Simulation summary

| compound | case | method | remark | quadrupole coupling constant C_Q(²⁷Al) [MHz] | spin-up minus spin-down electron count in the atom's Voronoi cell [electrons] |
|---|---|---|---|---|---|
| α-Al₂O₃ | Ge–Zn complex (Ge_Al–Zn_Al), charge -1, spin 1/2, about C3 symmetry, nucleus: Al with 6 O at 1.85 to 2.00 Å, 3.56 Å from the atom with the most spin, mean of 3 alike | PBEsol on HSE06 geometries | this charge is never the stable one | -3.79 | 0.002 |
| wurtzite AlN | B–vacancy complex (B_Al–V_N), charge +2, spin 1/2, about Cs symmetry, nucleus: Al with 3 N at 1.82 to 1.83 Å, 3.45 Å from the atom with the most spin | DD-PBE0 on HSE06 geometries | - | 27.8 | 0.137 |